DFT results

Within HSE06, the (110) face of Bi₂MgO₆ (P4₂/mnm) (terminated by 3 O over Bi₄Mg₂O₆, from the bulk band edges) is found to have an EA of 7.87 eV.

The (111) surface of Ba2ZnWO6 (Fm-3m) (ending in half a plane of Zn over BaO3, from the bulk band edges) was studied in HSE06, where its EA equals 0.98 eV.

Within HSE06, the (001) face of Mg₂B₂₄C (P4̄n2) (terminated by Mg over 2 B, from the bulk band edges) is found to have an EA of 2.21 eV.

The (110) face of wurtz-stannite AgCd₂GaS₄ (terminated by Ag over S, from the bulk band edges) was studied in r2SCAN, where its EA equals 4.50 eV.

The (110) surface of Sr2PtIrO6 (C2/m) (ending in Pt over O, from the bulk band edges) was studied in r2SCAN, where its EA equals 4.41 eV.

Within r²SCAN+rVV10, the (010) face of Na₃GeTe₃ (P2₁/c) (terminated by Na over Te, from the bulk band edges) is found to have an EA of 2.68 eV.

Within HSE06, the (100) face of Rb₃Tm₂Cu₄Br₁₃ (Pn3̄) (terminated by Br (out of Rb₃Br₅) over 2 Cu, from the bulk band edges) (remark: 4f levels left out) is found to have an EA of 2.94 eV.

Within HSE06, the (102) face of Be₂GeSiN₄ (I4̄) (terminated by Be₂GeSiN₄ over Be₂GeSiN₄, from the bulk band edges) is found to have an EA of 2.60 eV.